First-principles data

At the r²SCAN+rVV10 level, BaMgSnSb2 in Cmc21 shows an ωp of 1.38 eV, a square root of the mean-square Fermi velocity of 5.39 ×10⁵ m/s, an electrical resistivity times electron MFP of 146 ×10⁻¹⁶ Ω m², a minimum plasma frequency of 0.85 eV, a highest plasma frequency ωp in any direction of 1.77 eV and a product of resistivity and electron mean free path along the most favourable axis of 104 ×10⁻¹⁶ Ω m². At the r2SCAN meta-GGA level, Zr2Pd2CuAgIn2 in P-4m2 shows an Im ε_inter at ħω = 0.5 eV of 20, an Im ε_inter at ħω = 0.75 eV of 27, an Im ε_inter at ħω = 1 eV of 31, an Im ε_inter at ħω = 1.25 eV of 27, an Im ε_inter at ħω = 1.5 eV of 23 and an Im ε_inter at ħω = 2 eV of 13.